Computed values

Sc2GaN3 (space group I4/mmm) by r2SCAN meta-GGA -> volume per atom 11 Å³/atom
B20 RuGe (space group P213), uniaxially strained by -0.5% along [110] by r2SCAN meta-GGA -> volume per atom 14 Å³/atom
NaAg2TlCl6 (space group R3) by WC -> volume per atom 25 Å³/atom
As2 In3 S1 (space group P-3m1) by HSE06 hybrid DFT -> volume per atom 22 Å³/atom